[harmonic transition-state theory on RPBE//rev-vdW-DF2] the reaction SiH3OC(CH3)(CHC(CH3)(O))* → SiH2OC(CH3)(CHC(CH3)(O))* + H* on Cu(111) (remark: a lower, chelated state may have been missed; it probably has a faster way to split; the reactant is unbound in this method, so this means little): log10 of the forward rate constant in s⁻¹ (200 °C) = 11.8, log10 of the forward rate constant in s⁻¹ (300 °C) = 11.8, log10 of the forward rate constant in s⁻¹ (400 °C) = 11.9